DFT results

Ge$_{5}$C$_{3}$ [P$\bar{4}$m2] by hybrid DFT (HSE06) => mean density of states in a window of roughly ±0.2 eV centred on E$_{F}$ 0.087 states/eV per atom
AuRhBa$_{4}$ [C2/m] by hybrid DFT (HSE06) => mean density of states in a window of roughly ±0.2 eV centred on E$_{F}$ 0.491 states/eV per atom
Al$_{2}$Co$_{3}$W [P4/mmm] by DFT (r2SCAN) => mean density of states in a window of roughly ±0.2 eV centred on E$_{F}$ 0.402 states/eV per atom
NbHf$_{2}$C$_{2}$N [Imm2] by AM05 => mean density of states in a window of roughly ±0.2 eV centred on E$_{F}$ 0.288 states/eV per atom
GaMoO$_{2}$ [R$\bar{3}$m] by rSCAN => mean density of states in a window of roughly ±0.2 eV centred on E$_{F}$ 0.338 states/eV per atom, ⟨v$_{F}$⟩ 6.272 10⁵ m/s
Ga3Al2P4Bi [R3m] by hybrid DFT (HSE06) => mean density of states in a window of roughly ±0.2 eV centred on E$_{F}$ 0.052 states/eV per atom
GaZr$_{3}$C [Pm$\bar{3}$m] by DFT-PBEsol => mean density of states in a window of roughly ±0.2 eV centred on E$_{F}$ 0.463 states/eV per atom, Hill shear modulus 82.18 GPa, polycrystalline Young's modulus (Hill) 207.6 GPa, c$_{11}$ 302.2 GPa, c$_{12}$ 67.71 GPa, c$_{44}$ 64.56 GPa
Fe$_{4}$CuV$_{5}$ [P4/mmm] by AM05 => mean density of states in a window of roughly ±0.2 eV centred on E$_{F}$ 1.195 states/eV per atom, near-E$_{F}$ spin polarization 2.92 %, maximum atom-resolved spin moment 0.499 Bohr magnetons
Hg$_{3}$Ni$_{2}$Y$_{3}$ [P$\bar{6}$2m] by DFT-PBEsol => mean density of states in a window of roughly ±0.2 eV centred on E$_{F}$ 0.629 states/eV per atom
AlPt$_{5}$Ge [P4/mmm] by r2SCAN+SOC => mean density of states in a window of roughly ±0.2 eV centred on E$_{F}$ 0.449 states/eV per atom
Al$_{2}$Hg$_{2}$SeTe$_{3}$ [C2] by DFT (r2SCAN) => mean density of states in a window of roughly ±0.2 eV centred on E$_{F}$ 0.410 states/eV per atom
Fe$_{3}$Ta$_{2}$Nb [P4/mmm] by DFT (LDA) => mean density of states in a window of roughly ±0.2 eV centred on E$_{F}$ 0.891 states/eV per atom, near-E$_{F}$ spin polarization 62.36 %, maximum atom-resolved spin moment 1.060 Bohr magnetons